Simulation summary

- BP (space group F-43m), (111)[11-2] shear loading, all other σij = 0: r2SCAN meta-GGA distance between the B-P neighbours that the load stretches most (at 0% shear strain) 1.964 Å, distance between the B-P neighbours that the load stretches most (at 1.4% shear strain) 1.968 Å, distance between the B-P neighbours that the load stretches most (at 3.5% shear strain) 1.975 Å, distance between the B-P neighbours that the load stretches most (at 7% shear strain) 1.987 Å, distance between the B-P neighbours that the load stretches most (at 10.5% shear strain) 1.999 Å, distance between the B-P neighbours that the load stretches most (at 14% shear strain) 2.011 Å